{"compound": "IrPt3Rh4", "space_group": "R-3m", "system": "pressurized to 4.5 GPa", "method": "HSE03", "calculated bandgap [eV]": 0.00}
{"compound": "YLiO2", "space_group": "P63/mmc", "method": "MACE-MPA-0 (machine-learned potential)", "lowest ω_opt(Γ) (< 0 if imaginary) [1/cm]": 16.18}